compound  symmetry  case  theory  remark  result
corundum (Al2O3)  -  Cd_Al, charge 0, spin 1/2, about C1 symmetry, nucleus: O with 3 Al at 1.83 to 1.95 Å and 1 Cd at 2.23 Å, 2.67 Å from the atom with the most spin  r²SCAN on HSE06 geometries  -  CQ(¹⁷O) 2.18 MHz; net spin within the atom's Voronoi cell 0.065 electrons
HfO2  Pca21  C_O-Si_Hf pair, charge +1, spin 1/2, on the O site with 4 Hf at a mean 2.18 Å, about C1 symmetry, nucleus: O with 3 Hf at 2.02 to 2.14 Å, 3.14 Å from the atom with the most spin  r²SCAN on HSE06 geometries  the electron may be partly the host's own  CQ(¹⁷O) 1.11 MHz; net spin within the atom's Voronoi cell 0.025 electrons
baddeleyite (ZrO2)  -  Hf_Zr-Mg_Zr pair, charge -1, spin 1/2, about C1 symmetry, nucleus: O with 1 Hf at 2.05 Å and 2 Zr at 2.08 to 2.21 Å, 2.68 Å from the atom with the most spin  PBEsol on HSE06 geometries  this charge is never the stable one; the sign means little, as η is near 1  CQ(¹⁷O) -1.56 MHz
ordered Hf0.5Zr0.5O2  Pc  F_O-Y_Hf pair, polar orthorhombic phase, Hf and Zr in alternate (001) planes, charge +1, spin 1/2, on the O site with 2 Hf and 1 Zr at a mean 2.11 Å, about C1 symmetry, nucleus: O with 2 Zr at 2.12 to 2.17 Å, 1 O at 2.35 Å and 1 Y at 2.35 Å, with the most spin  r²SCAN on HSE06 geometries  a lower, rearranged state exists  CQ(¹⁷O) -8.99 MHz; net spin within the atom's Voronoi cell 0.552 electrons
alpha-quartz SiO2  P3221  S on O's site next to Sn on Si's site, charge +1, spin 1/2, about C1 symmetry, nucleus: O with 2 Si at 1.62 to 1.63 Å, 3.02 Å from the atom with the most spin  r²SCAN on HSE06 geometries  -  CQ(¹⁷O) -4.97 MHz; net spin within the atom's Voronoi cell 0.042 electrons
zircon-type HfSiO4  -  F_O-Y_Hf pair, charge +1, spin 1/2, about Cs symmetry, nucleus: O with 1 Si at 1.61 Å, 1 Y at 2.20 Å and 1 Hf at 2.23 Å, 2.98 Å from the atom with the most spin, mean of 2 alike  PBEsol on HSE06 geometries  the sign means little, as η is near 1  CQ(¹⁷O) -2.19 MHz
anatase TiO2  -  Ni_Ti, charge -1, spin 1/2, about D2d symmetry, nucleus: O with 2 Ti at 1.86 to 1.93 Å and 1 Ni at 1.98 Å, 1.98 Å from the atom with the most spin, mean of 4 alike  r²SCAN on HSE06 geometries  -  CQ(¹⁷O) -2.74 MHz; net spin within the atom's Voronoi cell 0.033 electrons